First-principles data

* In-Ga-Zn oxide (amorphous, 5:1:6 metal atomic ratio), Zn atom (bonded to 5 O; 3.93 Å from the defect) at interstitial H (charge -1; as a hydroxyl; nearest metals Zn at 2.6 Å, In at 2.7 Å, Ga at 2.8 Å, Zn at 2.8 Å and In at 2.8 Å): LAK on r2SCAN geometries (remark: such values missed their lab check; a learned potential made the glass; it may ionize in a larger cell; metals trap two of the electrons, and in HSE06 such forms are almost never as stable as charge +1) ⁶⁷Zn C_Q -10.9 MHz
* rutile GeO2, substitutional W on the Ge site, charge +1, spin 1/2, about D2h symmetry, nucleus: O with 3 Ge at 1.87 to 1.91 Å, 4.42 Å from the atom with the most spin, mean of 8 alike: r2SCAN on HSE06 geometries (remark: in a test radical the isotropic part was over 25% off the all-electron value) isotropic hyperfine parameter a for ¹⁷O -1.13 MHz, anisotropic ¹⁷O hyperfine coupling constant b (A∥ = a + 2b) -0.45 MHz
* SiO2 on Si0.5Ge0.5(001) strained to Si, Si dangling bond (backed by two Si and one Ge, a centre of the Pb family) near the interface, 0.9 Å into the Si0.5Ge0.5 from interface 1, total charge 0, reaction: Si• + H2 → Si-H + H: r2SCAN+rVV10 (remark: one path at one site in one model; the same calculation in HSE06 missed its lab check) reaction energy ΔEr with non-interacting reactants and non-interacting products 1.22 eV
* β-Si3N4(10-10) with 4.5 NH2 and 4.5 NH per nm², etch step (*N)3Si(NH2) + HF(g) + NH3(g) → (*N)3SiF + NH3(g) + NH3(g) (HF replacing NH2, with NH3 as the proton's relay), 1.32 nm² cell: r2SCAN+rVV10 (remark: not checked against measurements; a proton is already shared or passed in the adsorbed state) total adsorption energy of the two co-adsorbed reactants (negative for exothermic adsorption) -1.46 eV
* an antiparallel bilayer of Bi2Se3 sliding from AbCaB CbAcB to AbCaB AcBaC stacking, sites lettered from the bottom, anions in capitals: LDA (remark: the same calculation in r2SCAN+rVV10 missed its lab check) domain wall width w_shear (FK model) 3.01 nm
* amorphous InZnO_x (In/Zn = 5/1), O atom (bonded to 3 In and 1 Zn; 3.44 Å from the defect) at an O vacancy holding two H (charge 0; as two H on metals; the missing O was bonded to 3 In; nearest metals In at 2.0 Å, In at 2.3 Å, In at 2.5 Å, Zn at 2.9 Å and In at 3.4 Å): HSE06 on r2SCAN geometries (remark: such values missed their lab check; a learned potential made the glass) C_Q(¹⁷O) 2.67 MHz
* amorphous InGaZnO4 with 6.9 OH per nm², C atom (in C6H16HfN2; bonded to 2 H, N and C; one of 2 alike) of the adsorbed product of the step O-H* + O-Hf(NEtMe)3* → (O)2Hf(NEtMe)2* + HNEtMe (earlier: Hf(NEtMe)4 binds at O-H and loses NEtMe as HNEtMe), coverage 0.86 per nm²: PBEsol ΔSCF on r2SCAN+rVV10 geometries (remark: not checked against measurements; one small patch, and a learned potential made the glass; the surface is metastable, as it has a lower form; the product may have lower forms) EB(C 1s) − EB(C 1s of C bonded to 2 H, N and C in gas-phase Hf(NEtMe)4) -0.33 eV
* Al- and H-doped o-ZrO2 (Pca2₁), Al on 6.25% of cation sites and H on 3.12% of anion sites, zero external stress, one Zr30Al2O62H2 SQS supercell, one domain, index 1 for the long axis and 3 for the polar axis, pointing along P relative to fluorite: r2SCAN+rVV10 (remark: not checked against measurements) piezoelectric constant e33 -1.99 C/m², piezoelectric constant e31 -1.72 C/m², piezoelectric constant e32 -1.92 C/m², piezoelectric constant e15 -0.25 C/m², piezoelectric constant e24 0.76 C/m²
* Si, complex of a substitutional Pt impurity and a substitutional Sb impurity, charge 0, spin 1/2, about Cs symmetry, nucleus: Pt with 3 Si at 2.30 to 2.33 Å and 1 Sb at 2.55 Å, part of the defect and with the most spin: HSE06 (remark: transition-metal guests' couplings missed their lab check; the orbital term is left out, and may be large) anisotropic ¹⁹⁵Pt hyperfine coupling constant b (A∥ = a + 2b) 304 MHz
* IrO2 (P42/mnm, no. 136), vacancy-mediated migration of Si, substituting for Ir, as a complex with a vacant Ir site: RPBE on r2SCAN geometries (remark: not checked against measurements; activation energies built on it missed their lab check) activation energy for migration in three dimensions 3.66 eV, maximum saddle-point energy of the dopant-moving jumps, with the lowest dopant–vacancy pair as zero 2.08 eV
* CH3C(CH)CH2* → CH3C(CH)CH* + H* on Al/Cu-terminated θ-CuAl2(101): r2SCAN+rVV10//rev-vdW-DF2 (remark: not checked against measurements; the surface itself rearranges) ΔE of reaction with adsorbates at infinite separation 0.23 eV
* bare monoclinic ZrO2(-111), reaction Zr* + 2 Zn(CH3)2(g) → [2 Zn in Zr's place]* + Zr(CH3)4(g) at a top Zr atom (originally bonded to 6 O), 1.33 nm² cell: RPBE//r2SCAN+rVV10 (remark: not checked against measurements) ΔE_conv 5.43 eV
* loss of one H atom from adsorbed HCOOH to the Ru(10-15) surface, leaving HCOO* and H*, at a CO precoverage of 8.9 per nm², periodic surface cell of 1.35 square nanometres: r2SCAN+rVV10//rev-vdW-DF2 (remark: the same calculation in rev-vdW-DF2 missed its lab check on clean surfaces' barriers; the search may have missed a lower arrangement of the layer) reverse reaction barrier with respect to separately adsorbed products 1.08 eV, TS energy shift, covered minus clean surface, gas-referenced 0.33 eV
* amorphous InZnO_x (In/Zn = 1/3), O atom (bonded to 1 In and 3 Zn at 1.95 to 2.12 Å) (the lower in coupling of 2 such), no defects, quench #6: HSE06 on r2SCAN geometries (remark: such values missed their lab check; a learned potential made the glass) C_Q(¹⁷O) -2.78 MHz
* bilayer of GaSe-type Ga2SeTe (Te-Ga-Ga-Se from the bottom) on SnSe2 in AbC CbbC stacking, bottom-up stacking notation, uppercase anions, strained into a commensurate 1×1 cell: HSE06-D3(BJ) on r2SCAN+rVV10 geometries (remark: not checked against measurements) potential step ΔV (upper minus lower vacuum) -282.6 mV
* HfZrO4 (Pc, no. 7), complex of substitutional N on the O site and substitutional Ta on the Hf site, spin-1/2 center of approximate C1 symmetry in the +1 charge state, on the O site bonded to 2 Hf and 1 Zr (mean bond length 2.11 Å), polar o-phase, Hf and Zr ordered on alternate (001) planes: PBEsol on HSE06 geometries (remark: this charge is never the stable one) integrated spin density summed over all Hf sites 0.00 electrons, integrated spin density summed over all N sites 0.73 electrons, integrated spin density summed over all O sites 0.28 electrons, integrated spin density summed over all Ta sites -0.01 electrons, integrated spin density summed over all Zr sites -0.01 electrons
* gas-phase dissociative ionization e⁻ + GaF3(NCMe) → GaF2(NCMe) + F⁺ + 2 e⁻, NCMe: acetonitrile: CCSD(T)//ωB97X-D3(BJ) (remark: not checked against measurements) thermochemical threshold at 0 K 23.09 eV
* shorted MIM capacitor with a wurtzite Al0.86B0.14N(0001) dielectric and Mo(111) electrodes, 8 cation layers thick, ordered alloy with zigzag minority-cation chains, bcc Mo strained to match the film, abrupt interfaces, single domain: LDA on r2SCAN+rVV10 geometries (remark: not checked against measurements) out-of-plane internal field E_int in the film (positive if parallel to the polarization) -4.2 MV/cm
* reaction Al(CH3)3* → Al(CH3)2* + CH3* on Al-terminated γ-TiAl(110) precovered with 3.7 CH3CH(CH3)O per nm², periodic surface cell of 1.37 square nanometres: harmonic transition-state theory on optB88-vdW//rev-vdW-DF2 (remark: the same calculation in rev-vdW-DF2 missed its lab check on clean surfaces' barriers; the layer rearranges into a higher form than its reference, and a lower one may exist; the search may have missed a lower arrangement of the layer; the barrier may be far too high, as the top wasn't joined to the reactant; no saddle, as the path falls straight to the products) log10 of the reverse reaction rate per site in s⁻¹ at unit coverages and 300 °C -0.9, base-10 logarithm of the reaction probability per incident gas molecule at 300 °C, if not blocked by the layer -7.6
* amorphous InZnO_x (In/Zn = 1/1), O atom (neighbours In at 2.04 Å (which has 5 O), In at 2.12 Å (5 O), In at 2.27 Å (6 O); 3.03 Å from the defect) at an O vacancy (charge +2; the missing O was bonded to 4 In; nearest metals In at 2.6 Å, In at 2.7 Å, In at 2.7 Å, In at 2.8 Å and Zn at 3.4 Å): LAK with a full core hole on r2SCAN geometries (remark: such values missed their lab check; a learned potential made the glass; includes a lasting rearrangement of the glass) ΔE_onset (O K-edge XAS, relative to the same atom without the defect) 0.08 eV, O K-edge XAS spectral centroid relative to that of the same atom in the absence of the defect -0.06 eV
* one S atom on free-standing monolayer 1H-MoS2 with two S vacancies, one in each face and as close as they can be: HSE06-D3(BJ) on r2SCAN+rVV10 geometries (remark: r2SCAN+rVV10 missed the one such barrier measured; bonds of the sheet break open; changing places with one of the sheet's atoms may be far easier; partly strain, at r2SCAN+rVV10's lattice constant) ETS for permeation (relative to the free atom) -4.03 eV, transmission transition-state energy referenced to the adsorbed atom on the undefected layer -1.94 eV
* IrSi (Pnma, no. 62), free-standing 1.05 nm diameter [010] nanowire, 20 atoms/cell, cell formula Ir10Si10: r2SCAN (remark: not checked against measurements; magnetic here, unlike the bulk, perhaps spuriously) formation energy per atom relative to the parent bulk crystal at 0 K 0.880 eV/atom, surface excess energy based on nominal area at 0 K 2.62 J/m2
* amorphous Ga-Zn oxide (Ga:Zn = 1:1), O atom (bonded to 1 Ga and 2 Zn; 3.72 Å from the defect) at interstitial H (charge -1; as a hydroxyl; nearest metals Zn at 2.3 Å, Zn at 2.5 Å, Zn at 2.6 Å, Zn at 2.6 Å and Ga at 2.8 Å): LAK on r2SCAN geometries (remark: such values missed their lab check; a learned potential made the glass; metals trap two of the electrons) C_Q(¹⁷O) 4.12 MHz
* amorphous In-Ga oxide (In:Ga = 2:1), O atom (bonded to 2 In and 1 Ga; 3.23 Å from the defect) at interstitial H (charge +1; as a hydroxyl; nearest metals In at 2.3 Å, In at 2.5 Å, In at 2.8 Å, In at 2.8 Å and In at 2.8 Å): r2SCAN (remark: such values missed their lab check; a learned potential made the glass) C_Q(¹⁷O) 3.68 MHz, EFG tensor asymmetry 0.42